Crystal, System, Theory, Remark, Ea from the adsorbed reactant [eV]
conversion of the ring species cyclo[C(CH3)CH2CH2CH2CH2]* to cyclo[C(CH3)CH2CH2CH2CH]* with release of H* onto Rh(100), -, optB88-vdW//rev-vdW-DF2, the same calculation in rev-vdW-DF2 missed its lab check, 0.15
conversion of adsorbed Ru(acac)3 into adsorbed Ru(CH3C(O)CHC(CH2)O)(acac)2 plus adsorbed H on Ru(0001) covered beforehand with 5.0 CH3 per nm², "1.59 nm² cell, acac: acetylacetonate", RPBE//rev-vdW-DF2, "the reactant is unbound in this method, so this means little", 0.31
surface decomposition of IrO(chd)* to Ir(chd)* + O* on Ir(100), "chd: 1,3-cyclohexadiene", RPBE//rev-vdW-DF2, -, 0.62